When the reaction Mo(CO)6(g) + 2 SiH3N(CH3)2(g) → MoSi2(s) + 2 CH3NCH2(g) + 6 CO(g) + 4 H2(g) is calculated with ωB97M(2) with measured sublimation enthalpies and rev-vdW-DF2's formation energy of the solid (remark: the same calculation in ωB97M-V missed its lab check), the ΔH_r at 298 K is 4.09 eV. When randomly distributed substitutional Ir on Ru sites in Ru (ruthenium) (space group P6₃/mmc) (25.0 per 100 lattice sites) is calculated with r²SCAN on PBEsol geometries, the electronic density of states at the Fermi energy, N(E_F) is 0.69 states/(eV atom). We ran ωB97M-V/SMD//B3LYP-D4 on the second intermediate in the aqueous cleavage of the Si-As bond of SiH2(OH)-AsH2 (a cluster model of arsenic-doped silicon) by OH⁻ with N(CH3)4⁺ (3 further explicit waters, etchant at 1 mol/L, its parts already together, associative path; at this point: with the bond broken and a new group on the center) and found that its intrinsic atomic orbital partial charge on the central silicon atom is 1.38 e and its IAO charge on the leaving As is -0.62 e. We ran rev-vdW-DF2 on an ordered monolayer of the carboxylic acid C8H8O2 (R-COOH → RCOO* + H*, R = benzyl, H* on a surface anion) on bare monoclinic HfO2(001) (3.79 molecules per nm², 2 per cell) (remark: not checked against measurements; the surface may rebuild to a lower form; includes a rearrangement of the surface) and found that its grafting energy per molecule from the vapour onto the ungrafted surface (favourable when negative) is -2.79 eV and its areal reaction energy ΔE/A (uncoated surface and gas as reference, ΔE < 0 favorable) is -10.6 eV/nm². When an O vacancy near the interface of nitrided SiO2 on the polar faces of 4H-SiC (0.6 Å into the amorphous SiO2 from interface 2, the C face, (000-1), of 4H-SiC against nitrided SiO2, total charge 0, reaction: Si-C + H2 → Si-H + H-C) is calculated with RPBE + transition-state theory with a kT/h prefactor (remark: one path at one site in one model; may include a change elsewhere in the stack; the reactants have a lower arrangement; not checked against measurements), the log10 k_f (k_f in s⁻¹, ZPE-corrected) at 125 °C is -12.3 and the log10 k_f (k_f in s⁻¹, ZPE-corrected) at 400 °C is -1.8. We ran binary-encounter-Bethe (BEB) theory on G0W0 levels//ωB97X-D3(BJ) on gaseous In(CH2Ph)Cl2 (name: (benzyl)dichloroindium) (remark: not checked against measurements) and found that its total EI cross section (10 eV) is 0.277 Å², its total EI cross section (12 eV) is 1.24 Å², its total EI cross section (15 eV) is 4.60 Å², its total EI cross section (20 eV) is 10.7 Å², its total EI cross section (30 eV) is 19.2 Å² and its total EI cross section (50 eV) is 26.1 Å². We ran LAK on r²SCAN geometries on an In atom (bonded to 5 O and 1 H; to 6 O without the defect; 2.34 Å from the defect) at an O vacancy holding one H (charge -1; as H on metal; the missing O was bonded to 4 In; nearest metals In at 2.0 Å, In at 2.3 Å, In at 2.3 Å, In at 2.3 Å and In at 3.6 Å) in amorphous In-Ga oxide (In:Ga = 3:1) (remark: such values missed their lab check, which had only other elements; a learned potential made the glass; it may ionize in a larger cell; metals trap two of the electrons, and in HSE06 such forms are almost never as stable as charge +1) and found that its QCC C_Q for In-115 is 197 MHz. We ran r2SCAN on an O atom (of a hydroxyl; neighbours Zn at 2.00 Å (which has 4 O), Zn at 2.05 Å (4 O), Zn at 2.06 Å (4 O); H at 0.980 Å; 0.98 Å from the defect) at interstitial H (charge -1; as a hydroxyl; nearest metals Zn at 2.3 Å, Zn at 2.4 Å, In at 2.4 Å, Zn at 2.5 Å and Ga at 3.3 Å) in amorphous In-Ga-Zn oxide (In:Ga:Zn = 2:1:2) (remark: not checked against measurements; a learned potential made the glass; it may ionize in a larger cell; metals trap two of the electrons, and in HSE06 such forms are almost never as stable as charge +1; without the cell's charged background, about 0.2 eV higher per unit of positive charge; with the core hole its sign may differ) and found that its initial-state O 1s core-level shift (CLS) from the mean O binding energy in the defect-free film is 1.06 eV and its initial-state contribution to the O 1s binding energy shift, referenced to the same atom with no defect present is 0.64 eV.